Computed values

Crystal & Functional & Remark & Result \\
\hline
Cu diffusion along the Ir Σ5(001) twist GB (fcc) & RPBE & the same calculation in r2SCAN missed its lab check & relative energy of substitutional Cu, referenced to the most stable Cu state there 0.00 eV; substitutional copper–iridium vacancy pair energy relative to the most stable copper state there 1.14 eV; relative energy of the Cu interstitial or interstitialcy, referenced to the most stable Cu state there 1.69 eV \\
Cu diffusion along the Σ11 [1-10] symmetric tilt boundary with a (113) boundary plane in fcc Rh & DFT-r2SCAN & this method missed its lab check & relative energy of substitutional Cu, referenced to the most stable Cu state there 0.00 eV; substitutional copper–rhodium vacancy pair energy relative to the most stable copper state there 1.53 eV; relative energy of the Cu interstitial or interstitialcy, referenced to the most stable Cu state there 2.64 eV \\